Computed values

optB88-vdW//rev-vdW-DF2 run on adsorbed Ti(CH3)(NH2)Cl3 on N/Ti-terminated TiN(100) (remark: the same calculation in rev-vdW-DF2 missed its lab check) finished: formation energy (against Ti(s), CH4(g), HCl(g), NH3(g) and H2(g)) = -7.40 eV
r2SCAN + spin-orbit coupling run on YCBr [C2/m], r²SCAN geometry, b < a < c setting (remark: without dispersion, so weakly bound layers or chains may lie too far apart) finished: mean Fermi velocity = 7.28 ×10⁵ m/s
HSE06 ΔSCF on r2SCAN geometries run on HfSiO4 [I41/amd], Y on Hf's site, charge -1, atom: Hf with 8 O at 2.09 to 2.33 Å, 3.6 Å from the defect (remark: such values missed their lab check, which had only other elements; the frozen core may make Hf's shifts 10 to 20% too large) finished: core-level Hf 4f binding-energy shift (relative to the perfect crystal) = -0.34 eV
HSE06 ΔSCF on r2SCAN+rVV10 geometries run on surface-hydroxylated m-HfO2(-111) (2.3 OH_t and 2.3 OH_br per nm²), surface O atom (bonded to 3 Hf, and to Hf of the adsorbate; 1.1 Å below the adsorbate-free surface's top heavy atom) beside the adsorbed product of the step O-H* + HfCp(NMe2)3 → O-Hf(C5H5)(NMe2)2* + HNMe2, surface coverage 0.76 nm⁻² (remark: its lab check passed, but had no case like this; the product may have lower forms) finished: core-level O 1s binding energy (from the vacuum level of the adsorbate-free surface, calibrated to one measured line) = 535.15 eV, core-level O 1s binding-energy shift (relative to the substrate's own line) = -0.04 eV
PBE0-D3(BJ)//ωB97X-D3(BJ) run on gas-phase ion-pair formation e⁻ + RuEt(CO)2 → Ru(CO)2⁻ + C2H5⁺ + e⁻ (remark: not checked against measurements) finished: thermochemical threshold energy at 0 K = 9.34 eV
PBEsol run on bixbyite In2O3 [Ia-3], vacancy-assisted diffusion of substitutional Cl on O sites, path: the lowest for long-range travel, charge +3 (remark: not checked against measurements) finished: migration barrier = 1.92 eV
r2SCAN run on a-In–Ga–Zn–O with cation ratio In:Ga:Zn = 4:1:1, O atom (bonded to 1 In and 2 Zn; 1.57 Å from the defect) at interstitial H (charge +1; as a hydroxyl; nearest metals Zn at 2.2 Å, Zn at 2.3 Å, In at 2.7 Å, In at 2.7 Å and In at 2.8 Å) (remark: not checked against measurements; a learned potential made the glass; includes a lasting rearrangement of the glass; without the cell's charged background, about 0.2 eV higher per unit of positive charge; with the core hole its sign may differ) finished: initial-state O 1s binding-energy shift (relative to its element's mean in the defect-free film) = -0.33 eV, initial-state O 1s binding-energy shift (relative to the same atom without the defect) = -0.01 eV
HSE06-D3(BJ)//r2SCAN+rVV10 run on α-cristobalite SiO2(101) with a single-silanol density of 4.9 × 10^14 cm⁻², etch step (*CH2)(*O)2SiF + H(g) → (*O)2SiF• + *CH3 (H• breaking the Si-C back bond, from the C side; CH2 in place of one of the site's O neighbours), 1.63 nm² supercell (remark: this method missed its lab check on barriers; semilocal DFT tends to lower or remove radicals' barriers) finished: activation barrier (from the adsorbed state) = 1.35 eV, transition-state energy (relative to the separated reactants) = 1.33 eV, overall barrier (largest rise from any state to a later one) = 1.35 eV
HSE06 on r2SCAN geometries run on ZnS [F-43m], glide on (111) with slip vector 1/6[11-2], glide set, p = 2×10²⁰ cm⁻³ (remark: not checked against measurements) finished: unstable stacking fault energy (relaxed only along the normal) = 735 mJ/m², fault energy after the whole slip (relaxed only along the normal) = 5.7 mJ/m²
transition-state theory on optB88-vdW//r2SCAN+rVV10 run on Ru (0001), bare, reaction [C4H9S]* + AlMe3 → Me* + [C4H9S]AlMe2* (AlMe3 = trimethylaluminium) at a full inhibitor layer of butanethiol (bound by BuSH → C4H9S* + ½ H2; 5.7 per nm²), less one molecule per cell,, surface cell area 1.57 nm², p = 10 Pa (remark: not checked against measurements; from a constrained structure, not a true saddle; the product can fall back, so it assumes a further step that takes 1 s; the separated products may be too high; the top may be a constrained point on the way into the layer; with estimated vibrations) finished: log10 of the net rate per site in s⁻¹, ignoring competing reactions (150 °C) = -5.0, log10 of the net rate per site in s⁻¹, ignoring competing reactions (250 °C) = -6.8, log10 of the net rate per site in s⁻¹, ignoring competing reactions (350 °C) = -8.0
r2SCAN ΔSCF on r2SCAN+rVV10 geometries run on hydroxyl-covered (0001) face of alpha-Al2O3 bearing 15.3 bridged OH groups per square nanometre, surface Al atom (bonded to 5 O, and to O of the adsorbate; 0.9 Å below the adsorbate-free surface's top heavy atom) beside the adsorbed product of the step OH* + CF3COOH → O2CCF3* + H2O, surface coverage 0.73 nm⁻² (remark: its lab check passed, but had no case like this; the product may have lower forms) finished: core-level Al 2p3/2 binding-energy shift (relative to the substrate's own line) = 0.26 eV, initial-state part of the Al 2p3/2 shift (relative to the substrate's own line) = 0.08 eV, final-state (screening) part of the Al 2p3/2 shift (relative to the substrate's own line) = 0.18 eV
DD-PBE0 run on oxygen vacancy (V_O) in amorphous gallium zinc oxide with Ga:Zn = 1:5 (remark: a learned potential made the glass; not checked against measurements) finished: standard deviation over samples of the long-range migration barrier from the deepest site (charge +2) = 0.15 eV
r2SCAN run on amorphous In-Ga-Zn oxide (In:Ga:Zn = 1:3:2), O atom (bonded to 1 In and 3 Zn at 2.02 to 2.04 Å), defect-free, quenched sample 7 (remark: such values missed their lab check; a learned potential made the glass) finished: quadrupole coupling C_Q of ¹⁷O = -2.38 MHz, field-gradient asymmetry η = 0.48
CCSD(T)//ωB97X-D3(BJ) run on the gas-phase dissociative ionization e⁻ + CoF(CO) → CoF + CO⁺ + 2 e⁻ (remark: not checked against measurements; a ground state's spin is unsure) finished: thermochemical threshold energy at 0 K = 16.07 eV
r2SCAN run on wurtzite Al0.75Sc0.25N with Ca on 4.17% of the cation sites and O on 4.17% of the anion sites, stress-free, one quasi-random Al34Sc12Ca2N46O2 cell, single domain (remark: not checked against measurements) finished: piezoelectric constant e33 = 2.15 C/m², piezoelectric constant e31 = -0.69 C/m², piezoelectric constant e15 = -0.28 C/m², piezoelectric constant e31,f of a clamped film = -1.81 C/m²
harmonic transition-state theory on r2SCAN+rVV10//rev-vdW-DF2 run on Ta(HCl)(NH)Cl* dissociation into Ta(NH)Cl* + HCl* on the nitrogen-terminated (10-11) surface of ε-TaN (remark: the same calculation in rev-vdW-DF2 missed its lab check on barriers; only an estimate, as no saddle converged; a reactant or product has no intact minimum) finished: log10 of the forward rate constant in s⁻¹ (200 °C) = 8.3, log10 of the forward rate constant in s⁻¹ (300 °C) = 9.1, log10 of the forward rate constant in s⁻¹ (400 °C) = 9.7